SrMo2O5 [R3m, #160] was studied in r2SCAN, where its magnetic moment per atom equals 0.00 Bohr magnetons per atom. Within r2SCANh, MgBeSe2 [Pna21, #33] is found to have a magnetic moment per atom of 0.00 Bohr magnetons per atom.